Computed values

When monoclinic ordered GeSe₀.₂₅S₀.₇₅ (Pm) is calculated with r2SCAN + SOC (remark: The undoped crystal's own electrons and holes change the coefficient by 10 μV/K or more up to 10¹⁹ per cm³ at 900 K, and the second set's often at heavier doping and lower temperature too. Those values hang on the gap, and on giving electrons and holes the same relaxation time. r2SCAN usually makes a gap too narrow. HSE06 gives these bands a gap of 1.05 eV), the thermoelectric power of the undoped crystal at 600 K with density-of-states scattering is -368 μV K⁻¹ and the thermoelectric power of the undoped crystal at 900 K with density-of-states scattering is -290 μV K⁻¹.
We ran HSE06 + SOC on tetragonal Ta₂Rh₂InSb (I4̄2d) and found that its thermoelectric power of the undoped crystal at 600 K with density-of-states scattering is -264 μV K⁻¹ and its thermoelectric power of the undoped crystal at 900 K with density-of-states scattering is -294 μV K⁻¹.
We ran r2SCAN + SOC on LaGaOSe2 (Pca21) and found that its thermoelectric power of the undoped crystal at 900 K with density-of-states scattering is 488 μV K⁻¹.
When SrY2GeN4 (Cmcm) is calculated with r2SCAN + SOC, the thermoelectric power of the undoped crystal at 900 K with density-of-states scattering is -810 μV K⁻¹.
We ran HSE06 + SOC on tetragonal ordered Cd₀.₅Zn₀.₅Se (P4̄m2) and found that its thermoelectric power of the undoped crystal at 900 K with density-of-states scattering is -962 μV K⁻¹.
We ran r2SCAN + SOC on orthorhombic BaSi2 (Pnma) (remark: The undoped crystal's own electrons and holes change the coefficient by 10 μV/K or more up to 10¹⁸ per cm³ at 900 K, and the second set's often at heavier doping and lower temperature too. Those values hang on the gap, and on giving electrons and holes the same relaxation time. r2SCAN usually makes a gap too narrow. HSE06 gives these bands a gap of 1.28 eV) and found that its thermoelectric power of the undoped crystal at 600 K with density-of-states scattering is 207 μV K⁻¹ and its thermoelectric power of the undoped crystal at 900 K with density-of-states scattering is 105 μV K⁻¹.
When monoclinic Zn₂Sn₂As₃N (C2) is calculated with r2SCAN + SOC (remark: The undoped crystal's own electrons and holes change the coefficient by 10 μV/K or more up to 10¹⁹ per cm³ at 300 K, up to 10²⁰ at 600 K and up to 10²⁰ at 900 K, and the second set's often at heavier doping and lower temperature too. Those values, of which some even have their sign reversed, hang on the gap, and on giving electrons and holes the same relaxation time. r2SCAN usually makes a gap too narrow. HSE06 gives these bands a gap of 0.27 eV), the thermoelectric power of the undoped crystal at 300 K with density-of-states scattering is -93 μV K⁻¹, the thermoelectric power of the undoped crystal at 600 K with density-of-states scattering is -56 μV K⁻¹ and the thermoelectric power of the undoped crystal at 900 K with density-of-states scattering is -39 μV K⁻¹.
When tetragonal dicopper antimonide (Cu₂Sb) (P4/nmm) is calculated with r2SCAN + SOC (remark: The undoped crystal's own electrons and holes change the coefficient by 10 μV/K or more up to 10²¹ per cm³ at 300 K, up to 10²¹ at 600 K and up to 10²¹ at 900 K, and the second set's often at heavier doping and lower temperature too. Those values hang on the overlap, and on giving electrons and holes the same relaxation time. r2SCAN can close a real gap), the thermoelectric power of the undoped crystal at 300 K with density-of-states scattering is 4 μV K⁻¹, the thermoelectric power of the undoped crystal at 600 K with density-of-states scattering is 4 μV K⁻¹ and the thermoelectric power of the undoped crystal at 900 K with density-of-states scattering is 5 μV K⁻¹.
We ran r2SCAN + SOC on hexagonal YNbN₂ (P6₃/mmc) (remark: The undoped crystal's own electrons and holes change the coefficient by 10 μV/K or more up to 10¹⁸ per cm³ at 300 K, up to 10¹⁹ at 600 K and up to 10²⁰ at 900 K, and the second set's often at heavier doping and lower temperature too. Those values, of which some even have their sign reversed, hang on the gap, and on giving electrons and holes the same relaxation time. r2SCAN usually makes a gap too narrow. HSE06 gives these bands a gap of 0.35 eV) and found that its thermoelectric power of the undoped crystal at 300 K with density-of-states scattering is 160 μV K⁻¹, its thermoelectric power of the undoped crystal at 600 K with density-of-states scattering is 105 μV K⁻¹ and its thermoelectric power of the undoped crystal at 900 K with density-of-states scattering is 80 μV K⁻¹.
When tetragonal Nb₂Co₂InSb (I4̄2d) is calculated with r2SCAN + SOC (remark: The undoped crystal's own electrons and holes change the coefficient by 10 μV/K or more up to 10¹⁹ per cm³ at 900 K, and the second set's often at heavier doping and lower temperature too. Those values hang on the gap, and on giving electrons and holes the same relaxation time. HSE06 gives these bands a gap of 0.89 eV), the thermoelectric power of the undoped crystal at 600 K with density-of-states scattering is 606 μV K⁻¹ and the thermoelectric power of the undoped crystal at 900 K with density-of-states scattering is 390 μV K⁻¹.
When orthorhombic ordered Bi₂Se₁.₅S₁.₅ (Pmc2₁) is calculated with r2SCAN + SOC (remark: The undoped crystal's own electrons and holes change the coefficient by 10 μV/K or more up to 10¹⁹ per cm³ at 900 K, and the second set's often at heavier doping and lower temperature too. Those values hang on the gap, and on giving electrons and holes the same relaxation time. r2SCAN usually makes a gap too narrow. HSE06 gives these bands a gap of 1.11 eV), the thermoelectric power of the undoped crystal at 600 K with density-of-states scattering is -415 μV K⁻¹ and the thermoelectric power of the undoped crystal at 900 K with density-of-states scattering is -357 μV K⁻¹.
When orthorhombic ordered W₀.₅Mo₀.₅O₃ (Amm2) is calculated with r2SCAN + SOC, the thermoelectric power of the undoped crystal at 900 K with density-of-states scattering is -945 μV K⁻¹.
We ran r2SCAN + SOC on IrBiAs (P21/c) (remark: The undoped crystal's own electrons and holes change the coefficient by 10 μV/K or more up to 10¹⁸ per cm³ at 300 K, up to 10²⁰ at 600 K and up to 10²⁰ at 900 K, and the second set's often at heavier doping and lower temperature too. Those values hang on the gap, and on giving electrons and holes the same relaxation time. r2SCAN usually makes a gap too narrow. HSE06 gives these bands a gap of 0.35 eV) and found that its thermoelectric power of the undoped crystal at 300 K with density-of-states scattering is 5 μV K⁻¹, its thermoelectric power of the undoped crystal at 600 K with density-of-states scattering is -58 μV K⁻¹ and its thermoelectric power of the undoped crystal at 900 K with density-of-states scattering is -73 μV K⁻¹.
When Ca3AsN (Pm-3m) is calculated with r2SCAN + SOC (remark: The undoped crystal's own electrons and holes change the coefficient by 10 μV/K or more up to 10¹⁸ per cm³ at 900 K, and the second set's often at heavier doping and lower temperature too. Those values hang on the gap, and on giving electrons and holes the same relaxation time. r2SCAN usually makes a gap too narrow. HSE06 gives these bands a gap of 1.44 eV), the thermoelectric power of the undoped crystal at 600 K with density-of-states scattering is 26 μV K⁻¹ and the thermoelectric power of the undoped crystal at 900 K with density-of-states scattering is -46 μV K⁻¹.
When monoclinic AgSnVO₅ (C2/c) is calculated with r2SCAN + SOC (remark: The undoped crystal's own electrons and holes change the coefficient by 10 μV/K or more up to 10¹⁸ per cm³ at 900 K, and the second set's often at heavier doping and lower temperature too. Those values hang on the gap, and on giving electrons and holes the same relaxation time. r2SCAN usually makes a gap too narrow. HSE06 gives these bands a gap of 2.76 eV; The holes are so heavy that they may hop rather than move in bands, which the calculation assumes), the thermoelectric power of the undoped crystal at 900 K with density-of-states scattering is -889 μV K⁻¹.
We ran r2SCAN + SOC on tetragonal ordered Mg₀.₅Hg₀.₅Te (I4̄2d) and found that its thermoelectric power of the undoped crystal at 600 K with density-of-states scattering is -875 μV K⁻¹ and its thermoelectric power of the undoped crystal at 900 K with density-of-states scattering is -580 μV K⁻¹.
We ran r2SCAN + SOC on orthorhombic silver sulfide (Ag₂S) (P2₁2₁2₁) (remark: The undoped crystal's own electrons and holes change the coefficient by 10 μV/K or more up to 10²⁰ per cm³ at 300 K, up to 10²⁰ at 600 K and up to 10²⁰ at 900 K, and the second set's often at heavier doping and lower temperature too. Those values, of which some even have their sign reversed, hang on the overlap, and on giving electrons and holes the same relaxation time. r2SCAN can close a real gap. HSE06 gives these bands a gap of 0.11 eV) and found that its thermoelectric power of the undoped crystal at 300 K with density-of-states scattering is -123 μV K⁻¹, its thermoelectric power of the undoped crystal at 600 K with density-of-states scattering is -121 μV K⁻¹ and its thermoelectric power of the undoped crystal at 900 K with density-of-states scattering is -110 μV K⁻¹.
When cubic lithium zinc antimonide (LiZnSb) (F4̄3m) is calculated with r2SCAN + SOC (remark: The undoped crystal's own electrons and holes change the coefficient by 10 μV/K or more up to 10¹⁸ per cm³ at 900 K, and the second set's often at heavier doping and lower temperature too. Those values hang on the gap, and on giving electrons and holes the same relaxation time. r2SCAN usually makes a gap too narrow. HSE06 gives these bands a gap of 1.17 eV), the thermoelectric power of the undoped crystal at 600 K with density-of-states scattering is 704 μV K⁻¹ and the thermoelectric power of the undoped crystal at 900 K with density-of-states scattering is 480 μV K⁻¹.
When Ba2S3 (I41md) is calculated with r2SCAN + SOC, the thermoelectric power of the undoped crystal at 900 K with density-of-states scattering is -512 μV K⁻¹.
We ran r2SCAN + SOC on orthorhombic HgGeS (Pmmn) (remark: The undoped crystal's own electrons and holes change the coefficient by 10 μV/K or more up to 10²⁰ per cm³ at 300 K, up to 10²⁰ at 600 K and up to 10²⁰ at 900 K, and the second set's often at heavier doping and lower temperature too. Those values, of which some even have their sign reversed, hang on the overlap, and on giving electrons and holes the same relaxation time. r2SCAN can close a real gap. HSE06 gives these bands no gap) and found that its thermoelectric power of the undoped crystal at 300 K with density-of-states scattering is -19 μV K⁻¹, its thermoelectric power of the undoped crystal at 600 K with density-of-states scattering is -20 μV K⁻¹ and its thermoelectric power of the undoped crystal at 900 K with density-of-states scattering is -12 μV K⁻¹.
We ran r2SCAN + SOC on orthorhombic ordered Sr₀.₅Ca₁.₅Sn (Pmc2₁) (remark: The undoped crystal's own electrons and holes change the coefficient by 10 μV/K or more up to 10¹⁸ per cm³ at 600 K and up to 10¹⁹ at 900 K, and the second set's often at heavier doping and lower temperature too. Those values, of which some even have their sign reversed, hang on the gap, and on giving electrons and holes the same relaxation time. r2SCAN usually makes a gap too narrow. HSE06 gives these bands a gap of 0.57 eV) and found that its thermoelectric power of the undoped crystal at 300 K with density-of-states scattering is -592 μV K⁻¹, its thermoelectric power of the undoped crystal at 600 K with density-of-states scattering is -277 μV K⁻¹ and its thermoelectric power of the undoped crystal at 900 K with density-of-states scattering is -167 μV K⁻¹.
When Sr2Bi (I4/mmm) is calculated with r2SCAN + SOC (remark: The undoped crystal's own electrons and holes change the coefficient by 10 μV/K or more up to 10²⁰ per cm³ at 300 K, up to 10²¹ at 600 K and up to 10²¹ at 900 K, and the second set's often at heavier doping and lower temperature too. Those values, of which some even have their sign reversed, hang on the overlap, and on giving electrons and holes the same relaxation time. r2SCAN can close a real gap. HSE06 gives these bands no gap), the thermoelectric power of the undoped crystal at 300 K with density-of-states scattering is -2 μV K⁻¹, the thermoelectric power of the undoped crystal at 600 K with density-of-states scattering is -44 μV K⁻¹ and the thermoelectric power of the undoped crystal at 900 K with density-of-states scattering is -55 μV K⁻¹.
When hexagonal KHgAs (P6₃/mmc) is calculated with r2SCAN + SOC (remark: The undoped crystal's own electrons and holes change the coefficient by 10 μV/K or more up to 10²⁰ per cm³ at 300 K, up to 10²⁰ at 600 K and up to 10²⁰ at 900 K, and the second set's often at heavier doping and lower temperature too. Those values, of which some even have their sign reversed, hang on the gap, and on giving electrons and holes the same relaxation time. r2SCAN usually makes a gap too narrow. HSE06 gives these bands a gap of 0.18 eV), the thermoelectric power of the undoped crystal at 300 K with density-of-states scattering is -122 μV K⁻¹, the thermoelectric power of the undoped crystal at 600 K with density-of-states scattering is -105 μV K⁻¹ and the thermoelectric power of the undoped crystal at 900 K with density-of-states scattering is -104 μV K⁻¹.
When orthorhombic BiScO₄ (Cmmm) is calculated with r2SCAN + SOC (remark: The undoped crystal's own electrons and holes change the coefficient by 10 μV/K or more up to 10¹⁹ per cm³ at 900 K, and the second set's often at heavier doping and lower temperature too. Those values, of which some even have their sign reversed, hang on the gap, and on giving electrons and holes the same relaxation time. r2SCAN usually makes a gap too narrow. HSE06 gives these bands a gap of 1.80 eV), the thermoelectric power of the undoped crystal at 600 K with density-of-states scattering is -676 μV K⁻¹ and the thermoelectric power of the undoped crystal at 900 K with density-of-states scattering is -456 μV K⁻¹.